## reaction MoOF4(g) + 3 CO(g) → Mo(s) + 2 CF2O(g) + CO2(g)
r2SCAN+rVV10//rev-vdW-DF2 results
remark: this method missed its lab check, putting depositions too far uphill
reaction energy (electronic): 0.36 eV
Gibbs reaction energy at 200 °C, all gases at 1 bar each: 1.44 eV
Gibbs reaction energy at 300 °C, all gases at 1 bar each: 1.63 eV
Gibbs reaction energy at 400 °C, all gases at 1 bar each: 1.82 eV

## reaction Ru(C6H6)(chd)(g) + 3 CH3OH(g) → Ru(s) + 2 cyclo[CH2CH2CH2CH2CHCH](g) + 3 HCHO(g), chd: 1,3-cyclohexadiene
r2SCAN+rVV10//rev-vdW-DF2 results
remark: this method missed its lab check, putting depositions too far uphill
reaction energy (electronic): 0.40 eV
Gibbs reaction energy at 200 °C, all gases at 1 bar each: -0.44 eV
Gibbs reaction energy at 300 °C, all gases at 1 bar each: -0.57 eV
Gibbs reaction energy at 400 °C, all gases at 1 bar each: -0.70 eV